tetragonal Sc$_{2}$Ni$_{2}$Sn [No. 127] / DFT-r2SCAN / density of states within about 0.4 eV of the Fermi level 0.602 states/eV per atom
Zn4SSe2Te [P3m1], (11-20) surface, 8.2 Å film / DFT-PBE / surface energy 0.19 J/m²
(110) cubic indium bismuthide surface [No. 216], 14.5 Å film / WC (remark: doubtful) / density of states within about 0.2 eV of the Fermi level 0.045 states/eV per atom
NiGa2S4 [P-3m1], sheet, 1 layer / vdW-DF-cx (remark: not the ground state; doubtful: the cell isn't fully relaxed) / largest spin moment on one atom 0.903 μB
triclinic Li$_{8}$SeS$_{3}$O$_{16}$ [No. 1] / SevenNet-0 (machine-learned potential) / formation energy -1.82 eV per atom
rhombohedral BiSbSeTe$_{2}$ [No. 160], two-dimensional (2D) nanosheet, 1 layer / r2SCAN+D3(BJ) / theoretical band gap 1.00 eV
(11$\bar{2}$0) hexagonal MoRu surface [No. 187], 6.8 Å film / DFT-PBEsol / surface energy 3.02 J/m²
KFe2As2 [I4/mmm], (101) surface, 7.2 Å film / DFT-PBEsol / work function 3.73 eV
orthorhombic Ti$_{4}$W$_{2}$NbMoSi$_{8}$ [No. 38] / DFT-r2SCAN / mean distance from Nb to its 12 nearest neighbours 2.795 Å
rhombohedral ScInO$_{3}$ [No. 161] / DFT-r2SCAN / volume 12.2 Å³ per atom
monoclinic Rb$_{2}$Sn$_{4}$Cl$_{5}$Br$_{5}$ [No. 8] / DFT-PBEsol / elastic Debye temperature 166.8 K
(11$\bar{2}$0) trigonal Ga$_{3}$PAs$_{2}$ surface [No. 156], 3.9 Å film / PBE0@PBE / ionization potential 6.08 eV